[TASK] V3HgN2 (P6_3/mmc): N(E) within ~0.4 eV of EF = 0.673 states/eV per atom
[DFT-LDA] AgBiTe2 (R-3m), starting from the R-3m structure: N(E) within ~0.4 eV of EF = 0.261 states/eV per atom
[vdW-DF3-opt2] Hf2Ti2SSe7 (P3m1): N(E) within ~0.4 eV of EF = 0.283 states/eV per atom
[r2SCAN meta-GGA] TaWB (P4/mbm): N(E) within ~0.4 eV of EF = 0.385 states/eV per atom, Voigt–Reuss–Hill shear modulus = 185.7 GPa, Young's modulus (Voigt–Reuss–Hill average) = 460.2 GPa, C11 = 555.1 GPa, C12 = 126.1 GPa, C13 = 196.5 GPa
[rev-vdW-DF2] Pt3PdSe8 (R-3m): N(E) within ~0.4 eV of EF = 0.214 states/eV per atom
[DFT (PBEsol)] UWB4 (Cmmm), +3% biaxial strain in the (001) plane: N(E) within ~0.4 eV of EF = 0.899 states/eV per atom, spin polarization ratio near the Fermi energy = 5.85 %, strain-induced change in total energy = 23.12 meV/atom, ⟨σ∥⟩ (tension positive) = 10.77 GPa
[r2SCAN+SOC] UMo4Al8 (I4/mmm): N(E) within ~0.4 eV of EF = 0.865 states/eV per atom, maximum site-projected spin moment = 1.678 Bohr magnetons, largest absolute orbital contribution to an atom's magnetic moment = 2.110 Bohr magnetons
[HSE06 hybrid DFT] La2Cu2O5 (Pbam), (001) plane strained biaxially by -2.4%: N(E) within ~0.4 eV of EF = 0.173 states/eV per atom, ⟨σ∥⟩ (tension positive) = -6.682 GPa
[HSE06 hybrid DFT] Ru4CoIr7 (C2) (remark: doubtful: a missing or small moment may come from starting with too little spin, or none): N(E) within ~0.4 eV of EF = 0.701 states/eV per atom
[HSE06 hybrid DFT] In2Al4N3As3 (P3m1), on the lattice of Ga2Al4N3As3: N(E) within ~0.4 eV of EF = 0.049 states/eV per atom
[DFT (PBEsol)] MoTlOF2 (P4/mmm), Pmmm order: N(E) within ~0.4 eV of EF = 0.591 states/eV per atom, energy per atom referenced to the P4/mmm atomic arrangement = 0.004 meV/atom
[TM] ZrTa2Fe3 (P4/mmm), ↑↓↑↓ spin stacking of (110) planes: N(E) within ~0.4 eV of EF = 0.812 states/eV per atom, maximum site-projected spin moment = 0.952 Bohr magnetons
[DFT (PBEsol)] InGeSb (Cm), fixed InSnSb cell: N(E) within ~0.4 eV of EF = 0.497 states/eV per atom
[DFT-LDA] ZrSeTe (P-1), on the lattice of ReSeTe: N(E) within ~0.4 eV of EF = 0.415 states/eV per atom
[DFT (PBEsol)] RuPd3Ir2Si3 (Amm2): N(E) within ~0.4 eV of EF = 0.677 states/eV per atom
[HSE06 hybrid DFT] Ti6Nb3FeRu2 (Cmmm), -4.5% uniaxial strain along [100]: N(E) within ~0.4 eV of EF = 0.542 states/eV per atom, strain-induced change in total energy = 14.74 meV/atom, uniaxial stress (tension positive) = -7.061 GPa
[DFT (PBEsol)] Sc3AsOS2 (C2/m): N(E) within ~0.4 eV of EF = 0.246 states/eV per atom
[DFT (PBEsol)] Cs4CrGeBr12 (R-3m), uniaxially strained by +1.5% along [0001]: N(E) within ~0.4 eV of EF = 0.772 states/eV per atom, spin polarization ratio near the Fermi energy = 29.77 %, maximum site-projected spin moment = 2.160 Bohr magnetons, strain-induced change in total energy = 0.402 meV/atom, uniaxial stress (tension positive) = 0.262 GPa
[rev-vdW-DF2] Nb3SnS5Se3 (P3m1), at 0.5 GPa: N(E) within ~0.4 eV of EF = 0.508 states/eV per atom
[DFT-LDA] Fe2TeS6 (P4_2/mnm), at 15 gigapascals: N(E) within ~0.4 eV of EF = 0.707 states/eV per atom, spin polarization ratio near the Fermi energy = -7.06 %, maximum site-projected spin moment = 0.863 Bohr magnetons
[HSE06 hybrid DFT] TaHf7N4 (P3m1), +1.6% biaxial strain in the (0001) plane, other dimensions held: N(E) within ~0.4 eV of EF = 0.417 states/eV per atom, strain-induced change in total energy = 11.57 meV/atom, ⟨σ∥⟩ (tension positive) = 7.452 GPa
[rev-vdW-DF2] Zr4S2Se5Te (P3m1), under biaxial strain of +1.5% in the (0001) plane, other dimensions fixed (remark: doubtful): N(E) within ~0.4 eV of EF = 0.249 states/eV per atom
[r2SCAN+SOC] Nb6Pd7 (R-3m): N(E) within ~0.4 eV of EF = 1.034 states/eV per atom
[r2SCAN meta-GGA] Ta3O8 (Pmma), uniaxial ε_[010] = +1.5%, ε⊥ = 0: N(E) within ~0.4 eV of EF = 0.427 states/eV per atom, strain-induced change in total energy = 5.830 meV/atom, uniaxial stress (tension positive) = 9.039 GPa
[r2SCAN+rVV10] NbS2 (Pa-3): N(E) within ~0.4 eV of EF = 0.927 states/eV per atom
[DFT (PBEsol)] Sr3Cu2Fe2O5S2 (I4/mmm), (001) plane strained biaxially by +2%: N(E) within ~0.4 eV of EF = 0.318 states/eV per atom, spin polarization ratio near the Fermi energy = -24.59 %, maximum site-projected spin moment = 3.144 Bohr magnetons, strain-induced change in total energy = 6.526 meV/atom, ⟨σ∥⟩ (tension positive) = 3.903 GPa
[r2SCAN meta-GGA] MnAl2Ga (P6_3/mmc), spin-parallel state: N(E) within ~0.4 eV of EF = 0.499 states/eV per atom, spin polarization ratio near the Fermi energy = -70.26 %, maximum site-projected spin moment = 1.976 Bohr magnetons
[rev-vdW-DF2] NiGa2S4 (C2/m), -4.5% biaxial strain in the (001) plane, other dimensions held: N(E) within ~0.4 eV of EF = 0.292 states/eV per atom, maximum site-projected spin moment = 0.863 Bohr magnetons, strain-induced change in total energy = 41.36 meV/atom, ⟨σ∥⟩ (tension positive) = -8.101 GPa
[DFT (PBEsol)] Cd5SnSTeSe4 (Cm): N(E) within ~0.4 eV of EF = 0.122 states/eV per atom
[BEEF-vdW] ordered In0.625Ga0.375As (C2/m), fixed In5Ga3Sb8 cell: N(E) within ~0.4 eV of EF = 0.479 states/eV per atom
[N12] Au3InSb2 (Cmcm), uniaxially strained by +2% along [100]: N(E) within ~0.4 eV of EF = 0.374 states/eV per atom
[HSE06 hybrid DFT] NbWMn2 (Pm-3m): N(E) within ~0.4 eV of EF = 0.416 states/eV per atom